DFT results

PBEsol gives SnGeSi2O8 (Pm) (+2% biaxial strain in the (001) plane, other dimensions held) (remark: doubtful) an E$_{strain}$ of 12.27 meV atom⁻¹.
PBEsol predicts that HfMoN2 (P-6m2) (+0.8% uniaxial strain along [1-100]) has a lattice constant a of 3.621 Å, a lattice parameter c of 4.382 Å, a theoretical density of 10.16 g/cm³, a mean NN distance of 2.082 Å, a minimum first-shell coordination distance d$_{min}$ of Hf of 2.083 Å and a largest Hf–ligand distance in the first coordination shell of 2.191 Å.
PW91 predicts that cubic boron antimonide has a calculated minimum vertical band gap of 2.618 eV.
LDA predicts that GeNi$_4$Si$_3$ (P2$_1$/m, #11) has a density of states within about 0.4 eV of the Fermi energy of 0.285 states/eV per atom.
PBEsol gives Ba$_2$NbS$_6$Ti (P$\bar{3}$m1, #164) (-0.8% uniaxial strain parallel to [1$\bar{1}$00]) (remark: doubtful) a density of states within about 0.2 eV of the Fermi energy of 0.111 states/eV per atom.
r²SCAN+rVV10 gives Sn2NbSe3Te3 (P3m1) (on the lattice of Sn2VSe3Te3) a calculated energy gap of 0.00 eV.
HSE06 gives AsBaPZn$_2$ (P4mm, #99) a calculated energy gap of 0.57 eV.
r²SCAN predicts that Al$_2$GaInSe$_6$ (Cm, #8) has a minimum first-shell coordination distance d$_{min}$ of Se of 2.341 Å and a largest Se–ligand distance in the first coordination shell of 2.656 Å.
SCAN gives BiLaO$_6$Ti$_2$ (R32, #155) ((0001)-plane biaxial strain: -0.8%) a calculated energy gap of 0.00 eV.
r²SCAN predicts that CdMg$_6$S$_8$Zn (Cmmm, #65) has a harmonic mean of the directional hole effective masses of 0.480 m₀.
SevenNet-0 (machine-learned potential) gives Hf$_2$N$_7$Zr$_5$ (R$\bar{3}$m, #166) ((0001)-plane biaxial strain: -1.5%) an E$_{strain}$ of 5.796 meV atom⁻¹ and a mean in-plane normal stress in the tension-positive convention of -5.175 GPa.
PBE+U gives EuGa$_2$Se$_4$ (Cccm, #66) a net spin moment of 1.00 μ_B/atom.
PW91 gives BaCClNTe (P2$_1$/m, #11) (+2.4% biaxial strain parallel to (100), zero out-of-plane strain) a harmonic mean of the directional hole effective masses of 1.795 m₀.
LDA gives Fe$_2$MnNi$_3$ (P2/m, #10) ((001)-plane biaxial strain: -2.25%) a calculated energy gap of 0.00 eV.
r²SCAN predicts that glaserite-type K$_3$NaO$_8$Se$_2$ (-3% uniaxial strain parallel to [1$\bar{1}$00]) has a calculated energy gap of 4.70 eV.
r²SCAN+D3(BJ) gives Mo4S3Se4Te (P3m1) a V/N of 20.0 Å3/atom.